{"formula": "Ir(hfac)(CO)2 adsorbed on Ir(211) precovered with 5.5 H per nm²", "case": "1.82 nm² cell, hfac: hexafluoroacetylacetonate", "xc": "RPBE//rev-vdW-DF2", "remark": "the same calculation in rev-vdW-DF2 missed its lab check on clean surfaces; an adsorbed state may be short-lived", "adsorption energy penalty vs. the clean surface (positive = weaker binding) [eV]": 1.44}
{"formula": "NH2 adsorbed on Ru(10-15) precovered with 0.6 cymene per nm²", "case": "1.69 nm² cell, cymene: p-cymene", "xc": "RPBE//rev-vdW-DF2", "remark": "the same calculation in rev-vdW-DF2 missed its lab check on clean surfaces; the search may have missed a lower arrangement of the layer; the clean surface's cell may differ in width", "adsorption energy penalty vs. the clean surface (positive = weaker binding) [eV]": 0.11}